Q: What does r2SCAN give for Tl4Pa3SbO12 (#229)?
A: The CBM effective mass is 2.40 mₑ.

Task: estimate the r2SCAN result for Ti4CrIn3 (#123).
Answer: ρλ along the worst axis 49.2 ×10⁻¹⁶ Ω m² and spin polarisation of the current 13 %